DFT results

monoclinic MnSb2S4 [C2/m], +1.5% biaxial strain in the (001) plane, other dimensions held by HSEsol -> net spin moment 0.71 μ_B/atom
ordered Ge₀.₂₅Si₀.₇₅O₂ [P312] by DFT-PBE -> calculated band gap 4.24 eV
Ga5AlN6 [P3m1], -1.2% biaxial strain in the (10-10) plane by DFT-PBE -> lattice constant c 15.44 Å, ρ_calc 5.589 g/cc, mean nearest-neighbour distance 1.938 Å, shortest N–neighbor distance in the first coordination shell 1.892 Å, longest center-to-vertex distance in the N coordination polyhedron 1.966 Å, strain perpendicular to the (101̄0) plane 0.740 %
PtNi₃Ge₂Si₂ [Pm], P = 3 GPa by DFT-r2SCAN -> electronic density of states near the Fermi level (within about 0.2 eV) 0.301 states/eV per atom
titanium orthosilicate (TiSiO₄) [F4̄3m] by DFT-PBEsol -> arithmetic mean of the Voigt and Reuss shear moduli 25.86 GPa, Hill-averaged Young's modulus 72.25 GPa, C11 139.9 GPa, C12 105.6 GPa, C44 34.04 GPa
GeSi₃C₃Sn [Cm], uniaxial [100] strain of +2% by PET-MAD-S 1.6+D3(BJ) (machine-learned potential) -> volume per atom 13.8 Å³ per atom
GaAl₃B₂As₆ [Cm], (001) in-plane biaxial strain of -1% by rSCAN -> calculated band gap 0.60 eV
Nb-Ni-Al compound NbNiAl₂ [I4̄m2] by DFT-PBE -> lattice parameter along the a axis 3.804 Å, lattice constant c 8.200 Å, ρ_calc 5.754 g/cc, mean nearest-neighbour distance 2.690 Å, shortest Ni–neighbor distance in the first coordination shell 2.690 Å, longest center-to-vertex distance in the Ni coordination polyhedron 2.796 Å